[DFT (LDA)] BaPtInSn2 in Imm2, #44: electronic density of states near the Fermi level (within about 0.2 eV) = 0.422 states/eV per atom
[revTPSS] Ti3Cu2Al3 in P3m1: electronic density of states near the Fermi level (within about 0.2 eV) = 0.633 states/eV per atom, spin polarization near the Fermi level = -15.67 %, largest atomic spin magnetic moment = 0.840 μB
[AM05] platinum, uniaxial strain ∥ [111]: +3%: electronic density of states near the Fermi level (within about 0.2 eV) = 1.742 states/eV per atom, average band velocity magnitude at EF = 4.335 10⁵ m/s, ħω_p (directional average) = 8.935 eV, ab-plane unscreened plasma frequency = 9.208 eV, bare c-axis plasma frequency ωp,c = 8.361 eV, (ρλ)_avg over directions = 3.545 10⁻¹⁶ Ω m² [experiment: unstrained Pt (Fm-3m): plasma energy = 6.6 eV (300 K, infrared Drude fit); unstrained Pt (fcc, Fm-3m): plasma energy = 5.15 eV (optical)]
[HISS] La2Au2SbP in P3m1: electronic density of states near the Fermi level (within about 0.2 eV) = 0.258 states/eV per atom
[LDA (VWN)] ordered WSi0.5Ge0.5 in P2/m, #10: electronic density of states near the Fermi level (within about 0.2 eV) = 0.656 states/eV per atom, average band velocity magnitude at EF = 6.531 10⁵ m/s
[optB88-vdW] Si7C in P-4m2, #115, under biaxial strain of +0.5% in the (001) plane: electronic density of states near the Fermi level (within about 0.2 eV) = 0.027 states/eV per atom, energy relative to the unstrained structure = 0.522 meV/atom, half-trace of the in-plane stress tensor (compression negative) = 0.924 GPa
[DFT-r2SCAN] ZrIn2Si in I4/mmm, #139: electronic density of states near the Fermi level (within about 0.2 eV) = 0.504 states/eV per atom, average band velocity magnitude at EF = 5.696 10⁵ m/s, ħω_p (directional average) = 5.469 eV, ab-plane unscreened plasma frequency = 5.247 eV, bare c-axis plasma frequency ωp,c = 5.887 eV, (ρλ)_avg over directions = 11.68 10⁻¹⁶ Ω m²
[mTASK] Al5N3As2 in R3m: electronic density of states near the Fermi level (within about 0.2 eV) = 0.287 states/eV per atom